Computed values

| crystal | system | functional | remark | ΔE vs. O(ads) [eV] |
|---|---|---|---|---|
| subsurface O interstitial at the Ir(211) stepped surface | O coverage 5.5 atoms/nm² (4 per cell), most weakly bound atom at its most stable site 2.15–4.3 Å below the surface, the rest staying adsorbed | rev-vdW-DF2 | this method missed its lab check on pure metals | 3.33 |
| O at a subsurface interstitial site of Ru(10-10) | weakest-bound O at 14.4 atoms/nm² (10/cell), most stable subsurface site at depth ≤ 2.15 Å, others still adsorbed | r2SCAN+rVV10 on rescaled rev-vdW-DF2 geometries | the same calculation in rev-vdW-DF2 missed its lab check on pure metals; reference state: metastable, as a structure with a displaced host atom lies lower | 0.00 |
| O at a subsurface interstitial site of Cu(100) | weakest-bound O at 5.1 atoms/nm² (3/cell), most stable subsurface site at depth ≤ 2.15 Å, others still adsorbed | r2SCAN+rVV10 on rescaled rev-vdW-DF2 geometries | the same calculation in rev-vdW-DF2 missed its lab check on pure metals | 1.25 |